At the r2SCAN+U level, Cs2VF6 in Immm shows a mean atomic volume of 20.2 Å³/atom.
At the DFT-r2SCAN level, Al₂Ni₈P in Immm shows a mean atomic volume of 11.2 Å³/atom.
At the DFT-r2SCAN level, Cl₃Gd₅O₁₀Te₂ in C2/m shows a mean atomic volume of 17.4 Å³/atom.
At the DFT-r2SCAN level, IrTiV₂ in P4₂/mmc shows a mean atomic volume of 14.1 Å³/atom.
According to DFT-r2SCAN, Y3Ru2Ge in P4/mmm has a mean atomic volume of 20.5 Å³/atom.
At the DFT-r2SCAN level, Nb3Fe7CoAl in P3m1 shows a mean atomic volume of 13.3 Å³/atom.
According to DFT-r2SCAN, As₃Ca₂MgPd₄ in P-4m2 has a mean atomic volume of 19.0 Å³/atom.
According to r2SCAN+rVV10, Ag₂Br₈HfRb in P-1 has a mean atomic volume of 31.0 Å³/atom.
According to r2SCAN+rVV10, K₃S₄Tl₂ in C2/c has a mean atomic volume of 30.3 Å³/atom.
At the DFT-r2SCAN level, Sc2Mg2Zn in I4/mmm shows a mean atomic volume of 21.3 Å³/atom.
At the DFT-r2SCAN level, GaIr₂MgSr₂ in Ibam shows a mean atomic volume of 23.0 Å³/atom.
At the DFT-r2SCAN level, LaSnY₂ in Cmcm shows a mean atomic volume of 32.8 Å³/atom.
According to DFT-r2SCAN, Mo₂Nb₃Rh in P4/mmm has a mean atomic volume of 16.5 Å³/atom.
According to r2SCAN+U, CaNbO₆SrTi in F-43m has a mean atomic volume of 12.3 Å³/atom.
At the r2SCAN+rVV10 level, C₁₂H₈AgN₂O₄ in P2₁/c shows a mean atomic volume of 9.9 Å³/atom.
According to DFT-r2SCAN, Cd₂CuF₉Tl₃ in C2/m has a mean atomic volume of 16.0 Å³/atom.